formula & symmetry & method & result \\
\hline
monoclinic SrCaSn & P2$_{1}$/m & DFT (r2SCAN) & elastic constant (C44) 24.4 GPa; elastic constant (C55) 21.4 GPa; elastic constant (C66) 28.2 GPa; elastic constant (C15) 1.1 GPa; elastic constant (C25) -1.4 GPa; elastic constant (C35) -0.1 GPa \\
HgBiSb & P21/m & r2SCAN+rVV10 & elastic constant (C46) 0.2 GPa \\
triclinic SrCa$_{3}$Rh & P-1 & DFT (r2SCAN) & elastic constant (C11) 35.3 GPa; elastic constant (C12) 13.9 GPa; elastic constant (C13) 12.9 GPa; elastic constant (C22) 43.6 GPa; elastic constant (C23) 10.1 GPa; elastic constant (C33) 42.2 GPa \\
tetragonal YAlO$_{2}$S & P4mm & DFT (r2SCAN) & elastic constant (C11) 254 GPa; elastic constant (C12) 113 GPa; elastic constant (C13) 64.9 GPa; elastic constant (C33) 189 GPa; elastic constant (C44) 52.0 GPa; elastic constant (C66) 132 GPa \\
monoclinic Ca$_{4}$Ni$_{2}$RhC$_{5}$ & C2/m & DFT (r2SCAN) & elastic constant (C11) 137 GPa; elastic constant (C12) 36.3 GPa; elastic constant (C13) 93.5 GPa; elastic constant (C22) 211 GPa; elastic constant (C23) 44.2 GPa; elastic constant (C33) 108 GPa \\
hexagonal Ca$_{4}$Al$_{5}$ & P6$_{3}$/mmc & DFT (r2SCAN) & elastic constant (C11) 96.0 GPa; elastic constant (C12) 20.5 GPa; elastic constant (C13) 23.2 GPa; elastic constant (C33) 69.8 GPa; elastic constant (C44) 19.7 GPa \\
triclinic AgCoPO$_{4}$ & P-1 & r2SCAN+U & elastic constant (C44) 35.6 GPa; elastic constant (C55) 27.8 GPa; elastic constant (C66) 24.2 GPa; elastic constant (C14) 10.1 GPa; elastic constant (C15) -11.9 GPa; elastic constant (C16) 10.8 GPa \\
triclinic C$_{28}$H$_{20}$Fe$_{2}$N$_{4}$O$_{20}$Sr & P-1 & r2SCAN+rVV10 & elastic constant (C24) 8.5 GPa; elastic constant (C25) 1.8 GPa; elastic constant (C26) 1.4 GPa; elastic constant (C34) -3.9 GPa; elastic constant (C35) -4.7 GPa; elastic constant (C36) -1.6 GPa \\